First-principles data

* RbLaS2 in #166, neutral S vacancy (V_S), 28-atom cell: DFT (PBEsol) average outward relaxation of the first-neighbor shell around the defect 0.126 angstrom, largest displacement magnitude among host-lattice atoms 0.126 angstrom
* Ti2Pt2GeSi in #160: DFT (PBEsol) theoretical energy band gap 0.9 eV